First-principles data

Compound	Space group	System	Method	Remark	Result
cubic perovskite SrNbO3	Pm-3m	+1.6% uniaxial strain along [111]	PBEsol	-	strain energy 1.509 meV/atom; σ (uniaxial, tension positive) 2.493 GPa
In3GaSe4	P3m1	+2% biaxial strain in the (10-10) plane, other dimensions held	PBE+D3(BJ)	-	strain energy 4.085 meV/atom; avg. in-plane stress (+ = tension) 1.098 GPa
tetragonal ordered ZnSe0.5Te0.5	P-4m2, tetragonal	under biaxial strain of +1% in the (100) plane, other dimensions fixed	Stillinger-Weber (force field)	-	strain energy 2.652 meV/atom; avg. in-plane stress (+ = tension) 1.610 GPa
SiGe	R3m	-0.5% biaxial strain in the (11-20) plane	Tersoff (force field)	-	strain energy 0.636 meV/atom; avg. in-plane stress (+ = tension) -0.964 GPa
orthorhombic Mn2FePtNi4	Pmm2, orthorhombic	under biaxial strain of +3% in the (010) plane, other dimensions fixed	PBEsol	doubtful	strain energy 23.90 meV/atom
monoclinic CrPt2CoO4	C2/m, monoclinic	(001) in-plane biaxial strain of -1.5%	SevenNet-0 (machine-learned potential)	doubtful: it relaxed to a cell whose proportions differ from the given one's by over 8%	strain energy 3.588 meV/atom; avg. in-plane stress (+ = tension) -3.236 GPa
monoclinic ordered Hf0.5Ti0.5O2	C2/m, monoclinic	(010) in-plane biaxial strain of +3%	r2SCAN+D3(BJ)-ATM	-	strain energy 23.32 meV/atom; avg. in-plane stress (+ = tension) 9.082 GPa
hexagonal ordered Ta0.2Nb0.8P	P-6m2, hexagonal	(0001) in-plane biaxial strain of -2%	PET-MAD-S 1.6 (machine-learned potential)	-	strain energy 11.14 meV/atom; avg. in-plane stress (+ = tension) -5.726 GPa
rhombohedral antimony	R-3m, rhombohedral	(0001) in-plane biaxial strain of +2.4%	PET-OMat-S (machine-learned potential)	-	strain energy 9.593 meV/atom; avg. in-plane stress (+ = tension) 1.944 GPa
TaWGe2Si2	C2/m	+3% biaxial strain in the (010) plane, other dimensions held	PET-MAD-S 1.6 (machine-learned potential)	-	strain energy 32.52 meV/atom; avg. in-plane stress (+ = tension) 11.24 GPa
Ta3AlC2	P63/mmc	+1.5% uniaxial strain along [0001]	MACE-MPA-0 (machine-learned potential)	-	strain energy 2.652 meV/atom; σ (uniaxial, tension positive) 4.260 GPa
monoclinic YGaAlN3	Cm, monoclinic	shear strain of +1.5% between the [001] and [100] directions	PET-OMat-S (machine-learned potential)	-	strain energy 0.781 meV/atom; shear stress 1.291 GPa
monoclinic FeNbSe4	Cm, monoclinic	(100) in-plane biaxial strain of +1%	r2SCAN	doubtful: it includes the strain energy of another functional's geometry	strain energy -4.142 meV/atom
trigonal Sn2GePb	P3m1, trigonal	[0001] axis strained uniaxially by -1%	rev-vdW-DF2	doubtful	strain energy 0.683 meV/atom
rhombohedral In2GaAlO6	R3, rhombohedral	[11-20] axis strained uniaxially by +3%	MACE-MPA-0+D3(BJ) (machine-learned potential)	-	strain energy 7.345 meV/atom; σ (uniaxial, tension positive) 7.343 GPa
tetragonal barium tetrafluorostannate (BaSnF4)	P4/nmm, tetragonal	[110] axis strained uniaxially by +1%	PET-OMat-S+D3(BJ) (machine-learned potential)	-	strain energy 0.204 meV/atom; σ (uniaxial, tension positive) 0.371 GPa
rhombohedral SiC3	R3m, rhombohedral	(0001) in-plane biaxial strain of +1.5%	PBEsol	-	strain energy 7.254 meV/atom; avg. in-plane stress (+ = tension) 9.466 GPa
InAlN2	P3m1	+1.5% uniaxial strain along [0001]	r2SCAN	-	strain energy 2.700 meV/atom; σ (uniaxial, tension positive) 4.564 GPa
Pb4Zr2Sb2O13	Imm2	-3.6% uniaxial strain along [100]	PET-OMat-S (machine-learned potential)	-	strain energy 11.44 meV/atom; σ (uniaxial, tension positive) -6.996 GPa
orthorhombic ordered Si0.5Ge0.25Sn0.25	Pmm2, orthorhombic	shear strain of +3% between the [100] and [001] directions	GFN1-xTB (tight binding)	-	strain energy 2.196 meV/atom; shear stress 0.957 GPa
trigonal ordered GaTe0.5Se0.5	P3m1, trigonal	(0001) in-plane biaxial strain of -1.6%	PET-OMat-S+D3(BJ) (machine-learned potential)	-	strain energy 4.246 meV/atom; avg. in-plane stress (+ = tension) -1.615 GPa
orthorhombic ordered Hf0.75Ti0.25O2	C222, orthorhombic	(001) in-plane biaxial strain of -1%	PBE	-	strain energy 1.769 meV/atom; avg. in-plane stress (+ = tension) -1.933 GPa
orthorhombic Hf3SnO8	Amm2, orthorhombic	(001) in-plane biaxial strain of +1.2%	PET-MAD-S 1.6+D3(BJ) (machine-learned potential)	-	strain energy 5.773 meV/atom; avg. in-plane stress (+ = tension) 6.796 GPa
orthorhombic ordered Sn0.5Ge0.5	F222, orthorhombic	(100) in-plane biaxial strain of -3.6%	GFN1-xTB (tight binding)	-	strain energy 38.10 meV/atom; avg. in-plane stress (+ = tension) -9.048 GPa
cubic MgZnSc4Se8	F-43m, cubic	under biaxial strain of -3% in the (001) plane, other dimensions fixed	PBEsol	-	strain energy 20.26 meV/atom; avg. in-plane stress (+ = tension) -4.700 GPa
SnGeBi4Te8	-	sheet, +2.4% biaxial strain in its plane	PBEsol	-	strain energy 7.628 meV/atom; average in-plane stress σ2D (+ tensile, − compressive) 2.177 N/m
orthorhombic Al2In2BiAs2Sb	Pmm2, orthorhombic	[010] axis strained uniaxially by -1%	PBE+D3	-	strain energy 0.746 meV/atom; σ (uniaxial, tension positive) -0.683 GPa
Mg2SnSiO6	R3	+0.75% biaxial strain in the (10-10) plane	PBE	-	strain energy 1.005 meV/atom; avg. in-plane stress (+ = tension) 2.188 GPa
rhombohedral Li2TaNbO6	R3, rhombohedral	[0001] axis strained uniaxially by +3%	PET-OMAD-S (machine-learned potential)	-	strain energy 5.941 meV/atom; σ (uniaxial, tension positive) 5.993 GPa
trigonal NbWS3Se	P3m1, trigonal	(0001) in-plane biaxial strain of +2.4%	PBE+D3(BJ)	-	strain energy 15.44 meV/atom; avg. in-plane stress (+ = tension) 5.519 GPa
monoclinic In5GaAs6	Cm, monoclinic	(001) in-plane biaxial strain of +1.2%	MACE-MPA-0 (machine-learned potential)	-	strain energy 2.663 meV/atom; avg. in-plane stress (+ = tension) 1.216 GPa
MgCu2-type ZrW2	-	[111] axis strained uniaxially by +2.4%	PET-MAD-S 1.6 (machine-learned potential)	-	strain energy 9.064 meV/atom; σ (uniaxial, tension positive) 6.470 GPa